First-principles data

ordered Co2Si0.75Ge0.25 (space group Pm, monoclinic), spins ferromagnetic by PBE (remark: doubtful) -> formation energy -0.37 eV per atom
W3Ti5C4 (space group R3m, rhombohedral) by PBEsol -> formation energy -0.44 eV per atom
Al4Ir2Ru2Mo (space group P3m1, trigonal) by PET-OMat-S (machine-learned potential) -> formation energy -0.17 eV per atom
TaZrCa2O6 (space group P4/mmm, tetragonal) by SevenNet-0 (machine-learned potential) -> formation energy -2.93 eV per atom
LaLuO3 (space group R-3c) by revPBE (remark: doubtful: it includes the strain energy of another functional's geometry) -> formation energy -3.42 eV per atom
Hf2Sr2SiCl5 (space group Immm, orthorhombic) by r2SCAN (remark: doubtful: it includes the strain energy of another functional's geometry) -> formation energy -1.76 eV per atom
V5AgO8 (space group Pmna, orthorhombic) by PBE+U -> formation energy -2.17 eV per atom
tetragonal VSmO4 (space group I41/amd, tetragonal) by PBE+U -> formation energy -3.19 eV per atom
In2Al2PAs3 (space group Pmm2) by AM05 (remark: doubtful: it includes the strain energy of another functional's geometry) -> formation energy -0.32 eV per atom
Ta3W4 (space group I4mm, tetragonal) by vdW-DF-cx (remark: doubtful: it includes the strain energy of another functional's geometry) -> formation energy 0.29 eV per atom
In3CuS3Te2 (space group P-62m) by PBE -> formation energy -0.21 eV per atom
CuGe4Se2Te3 (space group Cm, monoclinic) by PW91 (remark: doubtful: it includes the strain energy of another functional's geometry) -> formation energy -0.08 eV per atom
TiV3Co4Si4 (space group Pm) by revTPSS (remark: doubtful: it includes the strain energy of another functional's geometry) -> formation energy -0.72 eV per atom
Cd2Cu2N (space group P4/mmm, tetragonal) by PET-OMat-S (machine-learned potential) -> formation energy 0.35 eV per atom
Ta4Ti4CN7 (space group Amm2, orthorhombic) by BLYP (remark: doubtful: it includes the strain energy of another functional's geometry) -> formation energy -1.16 eV per atom
TiZrN2 (space group P4/mmm) by PET-OMat-S (machine-learned potential) -> formation energy -1.73 eV per atom